{"formula": "gaseous NiCl2", "case": "name: nickel dichloride", "xc": "binary-encounter-Bethe (BEB) theory on G0W0 levels//ωB97X-D3(BJ)", "remark": "not checked against measurements", "total electron-impact ionization cross section at 100 eV [Å²]": 9.37, "total electron-impact ionization cross section at 200 eV [Å²]": 7.85, "total electron-impact ionization cross section at 500 eV [Å²]": 4.94, "total electron-impact ionization cross section at 1000 eV [Å²]": 3.11}